DFT results

r²SCAN+rVV10 predicts that trigonal Al₇Sb₉ (P3m1, No. 156) (nonmagnetic calculation) has a ρ_calc of 4.53 g/cm³ and an E_coh of 3.39 eV atom⁻¹.

r²SCAN gives Pt2IrTeSe5 (P2/m) a ρ_calc of 8.78 g/cm³, an energy above the lowest-energy combination of other phases of 30 meV/atom and an E_coh of 4.12 eV atom⁻¹.

SCAN predicts that cubic Sc₃Ru₄Sn (Im3̄m, No. 229) has a ρ_calc of 8.50 g/cm³ and a density of states at the Fermi energy of 0.57 per eV per atom.

PBEsol gives tetragonal TiMoC₂ (I4₁/amd, No. 141) a ρ_calc of 7.01 g/cm³, an energy above the lowest-energy combination of other phases of 115 meV/atom and a density of states at the Fermi energy of 0.46 per eV per atom.

r²SCAN+rVV10 gives monoclinic Mg₄Sn₃GeN₈ (Pm, No. 6) a ρ_calc of 5.01 g/cm³, an energy above the lowest-energy combination of other phases of 20 meV/atom and an E_coh of 4.35 eV atom⁻¹.

r²SCAN gives rhombohedral Rb₄RuF₆ (R3̄c, No. 167) a ρ_calc of 4.44 g/cm³, an energy above the lowest-energy combination of other phases of 105 meV/atom and an E_coh of 3.85 eV atom⁻¹.

r²SCAN+rVV10 predicts that cubic LiMg₈Cu₈Sn₄Ge₄ (F4̄3m, No. 216) has a ρ_calc of 5.57 g/cm³, an energy above the lowest-energy combination of other phases of 41 meV/atom, an E_coh of 3.35 eV atom⁻¹ and a density of states at the Fermi energy of 0.33 per eV per atom.

r²SCAN gives Tb2YN (P-3m1) a ρ_calc of 7.23 g/cm³, an energy above the lowest-energy combination of other phases of 99 meV/atom and a density of states at the Fermi energy of 0.77 per eV per atom.

r²SCAN predicts that monoclinic Ni₃Si₂ (P2₁/m, No. 11) has a ρ_calc of 6.88 g/cm³, an energy above the lowest-energy combination of other phases of 27 meV/atom, an E_coh of 5.12 eV atom⁻¹ and a density of states at the Fermi energy of 0.40 per eV per atom. In the lab, Ni3Si2 (orthorhombic, Cmc21) shows a density of 6.75 g/cm³.

r²SCAN+rVV10 gives Li5Ir4H (P63/mmc) a ρ_calc of 11.16 g/cm³, an energy above the lowest-energy combination of other phases of 33 meV/atom, an E_coh of 4.33 eV atom⁻¹ and a density of states at the Fermi energy of 0.43 per eV per atom.

r²SCAN predicts that Ti3W2ReSi12 (P6422) has a ρ_calc of 7.09 g/cm³, an energy above the lowest-energy combination of other phases of 21 meV/atom, an E_coh of 5.62 eV atom⁻¹ and a density of states at the Fermi energy of 0.45 per eV per atom.

r²SCAN gives hexagonal Sc₂PdB₃C₃Bi (P6̄, No. 174) a ρ_calc of 5.63 g/cm³, an energy above the lowest-energy combination of other phases of 118 meV/atom and an E_coh of 6.04 eV atom⁻¹.